MoWIn$_{2}$O$_{8}$ (space group P$\bar{1}$) by DFT-r2SCAN -> net spin moment 0.17 Bohr magnetons per atom
Na$_{4}$Zn$_{2}$FeCuF$_{12}$ (space group Cm) by DFT-PBEsol (remark: doubtful) -> net spin moment 0.25 Bohr magnetons per atom
Cu3Co2Pt4 (space group C2/m) by DFT-r2SCAN -> net spin moment 0.57 Bohr magnetons per atom
VSnS$_{2}$Se$_{2}$ (space group P2/m), ultrathin sheet, 1L nanosheet by rev-vdW-DF2 -> net spin moment 0.15 Bohr magnetons per atom
K2Pd2CoS4 (space group Fmmm) by HISS -> net spin moment 0.11 Bohr magnetons per atom
Ba2NiF6, (0001) film, about 9 Å thick (on the ordered crystal's own axes), with Pb for the outermost Ba by TASK -> net spin moment 0.22 Bohr magnetons per atom
Li$_{2}$MnTeO$_{6}$(100) surface (space group C2), slab thickness = 9.5 Å by DFT-PBEsol -> net spin moment 0.30 Bohr magnetons per atom
perovskite GdTiO$_{3}$(001) surface, slab thickness = 5.3 Å by DFT-r2SCAN (remark: doubtful: the cells may be in different spin or electronic states, so their differences needn't come from the stated change) -> net spin moment 1.58 Bohr magnetons per atom